Simulation summary

Within DFT-r2SCAN, neutral antisite magnesium on the strontium sublattice (Mg(Sr)) in Sr₃MgP (#221) (calculated in a cell of 40 atoms) is found to have a density of states within about 0.4 eV of the Fermi level of 0.796 states/eV per atom. Pt4Pd4Bi (I4/mmm) was studied in mTASK, where its density of states within about 0.4 eV of the Fermi level equals 0.899 states/eV per atom. Within r²SCAN+SOC, ScHf₅N₆ (#12) is found to have a density of states within about 0.4 eV of the Fermi level of 0.286 states/eV per atom. Cu substituting for Nb in 2H-NbSe2 (P63/mmc) (1 in 8) was studied in r²SCAN+D3(BJ) (remark: doubtful: the cells may differ in a second way, such as a distortion that only some of them made, so their differences needn't come from the stated change), where its density of states within about 0.4 eV of the Fermi level equals 0.532 states/eV per atom. A cadmium substitutional on niobium (Cd(Nb)) in niobium(II) sulfide (#156) (1 in every 18 substituted) was studied in SCAN+rVV10, where its density of states within about 0.4 eV of the Fermi level equals 0.586 states/eV per atom. Within DFT-PBEsol, a nitrogen substitutional on carbon (N(C)) (next to 2 Ge and 2 Sn) in ordered Sn₀.₅Ge₂.₅C (#8) (1 in every 8 substituted) (remark: doubtful: it relaxed to a cell whose proportions differ from the given one's by over 8%) is found to have a density of states within about 0.4 eV of the Fermi level of 0.144 states/eV per atom. Within LAK, a neutral rhodium vacancy defect (Vac(Rh)) (site 2 of 2) in Rh₂PtAl (#119) (calculated in a cell of 32 atoms) is found to have a density of states within about 0.4 eV of the Fermi level of 0.836 states/eV per atom. Within BEEF-vdW, Sc₆Rh₅Ge (#71) is found to have a density of states within about 0.4 eV of the Fermi level of 0.524 states/eV per atom.